First-principles data

Compound  Symmetry  Case  Theory  Remark  γ<sub>surf</sub> [J/m²]
CdSb<sub>2</sub> (0001)  P-3m1  11.0 Å slab  PET-MAD-S 1.6 (machine-learned potential)  -  0.96
α-uranium disilicide (100)  -  7.7 Å slab  PBEsol  -  1.97
Pd<sub>4</sub>Ag (10-11)  R-3m  4.8 Å slab  BEEF-vdW  doubtful: it includes the strain energy of another functional's geometry  1.39
MnCo<sub>3</sub> (100)  I4/mmm  3.5 Å slab  PBEsol+SOC  -  2.87
strontium polonide (110)  Fm-3m  11.9 Å slab  PET-MAD-S 1.6 (machine-learned potential)  -  0.61
TiCuGeSi  P4/nmm  (100) surface, 9.0 Å film  r2SCAN+rVV10  -  2.21
Hf<sub>2</sub>Nb<sub>2</sub>C<sub>3</sub> (001)  C2/m  16.0 Å slab  r2SCAN+SOC  doubtful: it includes the strain energy of another functional's geometry  2.40
RuCo<sub>2</sub>Ni (11-20)  R3m  3.8 Å slab  PBEsol  -  2.85
Fr2AgAuCl6  I4/mmm  (100) surface, 3.6 Å film  PBEsol  -  0.15
Co<sub>3</sub>Pt<sub>4</sub>Ni (100)  I4/mmm  9.4 Å slab  PBEsol  -  2.55
RhCoCu2Al6  P3m1  (11-20) surface, 8.1 Å film  PET-OMat-S (machine-learned potential)  -  1.42
SrMg<sub>2</sub>O<sub>3</sub> (010)  Immm  6.2 Å slab  r2SCAN  -  1.11
CaSn<sub>2</sub>Te<sub>3</sub> (11-20)  P-3m1  11.1 Å slab  HSE06  -  0.42
cesium tribromide (11-20)  R-3m  12.8 Å slab  PBEsol  -  0.08
InGaAs2  I-42d  (110) surface, 10.4 Å film  PBEsol  -  0.62
WTiSi2C4  P3m1  (11-20) surface, 7.9 Å film  HSE06  doubtful: it includes the strain energy of another functional's geometry  2.19
molybdenum diarsenide (010)  Cmc2<sub>1</sub>  11.7 Å slab  PET-OMat-S (machine-learned potential)  -  0.87
Ti<sub>3</sub>MoGa<sub>2</sub> (110)  P4/mmm  4.5 Å slab  SevenNet-0 (machine-learned potential)  -  1.44
wurtzite-derived Mg<sub>2</sub>SbN<sub>3</sub> (110)  -  15.4 Å slab  r2SCAN  -  1.76
BaSrAgBi  F-43m  (110) surface, 5.7 Å film  r2SCAN  -  0.47
YAu2Ga2  I4/mmm  (100) surface, 7.9 Å film  r2SCAN+SOC  -  1.19
Hf<sub>2</sub>RuAu<sub>6</sub> (100)  C2/m  12.0 Å slab  r2SCAN+SOC  doubtful: it includes the strain energy of another functional's geometry  1.39
La<sub>3</sub>Ni<sub>2</sub>Ge<sub>2</sub> (100)  Immm  8.5 Å slab  HSE06  doubtful: it includes the strain energy of another functional's geometry  1.14
Mg<sub>4</sub>Pd<sub>5</sub>Au (110)  P4/mmm  6.8 Å slab  HSE06  doubtful: it includes the strain energy of another functional's geometry  1.09
Ta2InSe2S2  Imm2  (100) surface, 6.8 Å film  r2SCAN  -  0.89
Ti<sub>4</sub>Co (100)  I4/m  10.5 Å slab  MACE-MPA-0 (machine-learned potential)  -  2.09
Al2GeTe  I-42d  (110) surface, 19.0 Å film  SCAN  doubtful: it includes the strain energy of another functional's geometry  0.72
Sr3MgIn  Cmcm  (010) surface, 11.0 Å film  PBEsol  -  0.36
MoIr<sub>4</sub>Cu<sub>3</sub>Al<sub>4</sub> (100)  C2  12.2 Å slab  PET-OMat-S (machine-learned potential)  -  2.03
Mg<sub>2</sub>Pd<sub>3</sub>Sn<sub>3</sub> (10-11)  P6<sub>3</sub>/mcm  10.9 Å slab  HSE06  doubtful: it includes the strain energy of another functional's geometry  0.72
WTiSiC<sub>3</sub> (11-20)  P3m1  9.5 Å slab  HSE06  doubtful: it includes the strain energy of another functional's geometry  1.95
neptunium diarsenide (100)  P4/nmm  5.9 Å slab  PBEsol+SOC  -  1.47